{"formula": "C₁₆H₁₁OCl", "sg": "P1", "xc": "r2SCAN+rVV10", "shear modulus [GPa]": 4.7, "Young's modulus [GPa]": 12.4, "Poisson ratio": 0.33, "density [g/cm³]": 1.49, "hydrostatic bulk modulus [GPa]": 11.6, "universal anisotropy index": 2.9}